DFT results

single Y adatom on 1L-MoTe2; rev-vdW-DF2 (remark: the same calculation in r2SCAN+rVV10 missed its lab check on barriers; a closer site of lower spin may have been missed); hopping diffusion barrier E_hop along the lowest-barrier direction 0.438 eV
RuCp2 adsorbed on hydroxylated monoclinic ZrO2(001), with 7.5 bridging OH per nm², coverage 0.93 per nm², intact; r²SCAN+rVV10; total Bader charge summed over the adsorbate atoms, net of nuclear charge 0.03 e; E_vac(after adsorption) − E_vac(before adsorption) -0.44 eV